Simulation summary

Calculations on Ga on Hf's site next to interstitial H in HfZrO4 (Pc) (polar orthorhombic phase, Hf and Zr in alternate (001) planes, charge -1, spin 1/2, about C1 symmetry, nucleus: O with 1 H at 1.02 Å, 2 Zr at 2.17 to 2.29 Å and 1 Hf at 2.19 Å, 2.91 Å from the atom with the most spin) with HSE06 (remark: this charge is never the stable one) yield a ¹⁷O isotropic hyperfine coupling constant of -76.3 MHz, an A_dip(¹⁷O) (A∥ = A_iso + 2A_dip) of -14.2 MHz, an eQV_zz/h at the ¹⁷O nucleus of -5.16 MHz, a η_EFG of 0.32, a Voronoi spin population of the atom of 0.089 electrons and an integrated s spin density inside the atomic PAW sphere of 0.008 electrons.
With HSE06, we obtain for the complex formed by a lanthanum atom occupying a zirconium lattice site and a titanium atom occupying a zirconium lattice site (La_Zr–Ti_Zr) in m-zirconium dioxide (charge -2, spin 1/2, about C1 symmetry, nucleus: O with 2 Zr at 2.03 to 2.06 Å and 1 Ti at 2.10 Å, 2.1 Å from the atom with the most spin) a ¹⁷O isotropic hyperfine coupling constant of 2.31 MHz, an A_dip(¹⁷O) (A∥ = A_iso + 2A_dip) of -1.57 MHz, an eQV_zz/h at the ¹⁷O nucleus of -0.51 MHz, a η_EFG of 0.54, a Voronoi spin population of the atom of 0.011 electrons and a p-orbital spin population in the atom's PAW sphere of -0.001 electrons.
Calculations on the complex formed by a sulfur atom occupying an oxygen lattice site and a gallium vacancy defect (S_O–Vac_Ga) in monoclinic gallium(III) oxide (charge 0, spin 1/2, on the Ga site with 4 O at a mean 1.84 Å and the O site with 3 Ga at a mean 1.87 Å, about C1 symmetry, nucleus: O with 3 Ga at 1.83 to 1.99 Å, 3.14 Å from the atom with the most spin) with HSE06 (remark: a lower, rearranged state exists) yield a ¹⁷O isotropic hyperfine coupling constant of -4.82 MHz, an A_dip(¹⁷O) (A∥ = A_iso + 2A_dip) of -3.80 MHz, an eQV_zz/h at the ¹⁷O nucleus of 5.22 MHz, a η_EFG of 0.44, a Voronoi spin population of the atom of 0.022 electrons and an integrated s spin density inside the atomic PAW sphere of 0.001 electrons.
With HSE06, we obtain for technetium on the hafnium site in monoclinic HfO2 (charge -1, spin 1, about C1 symmetry, nucleus: O with 2 Hf at 2.03 to 2.10 Å and 1 Tc at 2.09 Å, 2.09 Å from the atom with the most spin) a ¹⁷O isotropic hyperfine coupling constant of 2.33 MHz, an A_dip(¹⁷O) (A∥ = A_iso + 2A_dip) of -2.55 MHz, an eQV_zz/h at the ¹⁷O nucleus of -2.94 MHz, a η_EFG of 0.42, a Voronoi spin population of the atom of 0.039 electrons and an integrated s spin density inside the atomic PAW sphere of -0.001 electrons.
With HSE06, we obtain for the complex formed by a nitrogen atom occupying an oxygen lattice site and a silicon atom occupying an aluminum lattice site (N_O–Si_Al) in theta-aluminum oxide (charge +1, spin 1/2, on the Al site with 4 O at a mean 1.77 Å and the O site with 3 Al at a mean 1.79 Å, about C1 symmetry, nucleus: O with 3 Al at 1.76 to 1.88 Å, 2.73 Å from the atom with the most spin) a ¹⁷O isotropic hyperfine coupling constant of -1.78 MHz, an A_dip(¹⁷O) (A∥ = A_iso + 2A_dip) of -2.84 MHz, an eQV_zz/h at the ¹⁷O nucleus of 2.93 MHz, a η_EFG of 0.18, a Voronoi spin population of the atom of 0.014 electrons and a p-orbital spin population in the atom's PAW sphere of 0.012 electrons.
With r2SCAN on HSE06 geometries, we obtain for the complex formed by an arsenic atom occupying a germanium lattice site and an arsenic atom occupying a germanium lattice site (As_Ge–As_Ge) in rutile germania (P4₂/mnm) (charge +1, spin 1/2, about C2v symmetry, nucleus: O with 1 As at 1.88 Å and 2 Ge at 1.88 to 1.93 Å, 1.88 Å from the atom with the most spin, mean of 2 alike) (remark: this charge is never the stable one; in a test radical the isotropic part was over 25% off the all-electron value) a ¹⁷O isotropic hyperfine coupling constant of -85.4 MHz and an A_dip(¹⁷O) (A∥ = A_iso + 2A_dip) of -12.9 MHz.
With PBEsol on HSE06 geometries, we obtain for the complex formed by a nitrogen atom occupying an oxygen lattice site and a magnesium vacancy defect (N_O–Vac_Mg) in magnesia (MgO) (Fm-3m) (charge 0, spin 1/2, about Cs symmetry, nucleus: O with 1 N at 1.42 Å and 3 Mg at 1.99 to 2.29 Å, 1.42 Å from the atom with the most spin) (remark: this charge is never the stable one) a ¹⁷O isotropic hyperfine coupling constant of -12.5 MHz, an A_dip(¹⁷O) (A∥ = A_iso + 2A_dip) of -37.0 MHz, an eQV_zz/h at the ¹⁷O nucleus of -11.9 MHz and a Voronoi spin population of the atom of 0.218 electrons.
With HSE06, we obtain for the complex formed by a lanthanum atom occupying a hafnium lattice site and an oxygen vacancy defect (La_Hf–Vac_O) in hafnium orthosilicate (HfSiO₄) (I4₁/amd) (charge +2, spin 1/2, about C1 symmetry, nucleus: O with 1 Si at 1.65 Å and 2 Hf at 2.16 to 2.28 Å, 2.28 Å from the atom with the most spin) (remark: the defect's images may have set the spin's place) a ¹⁷O isotropic hyperfine coupling constant of -49.7 MHz, an A_dip(¹⁷O) (A∥ = A_iso + 2A_dip) of -50.8 MHz, an eQV_zz/h at the ¹⁷O nucleus of 3.75 MHz, a η_EFG of 0.74, a Voronoi spin population of the atom of 0.302 electrons and an integrated s spin density inside the atomic PAW sphere of 0.008 electrons.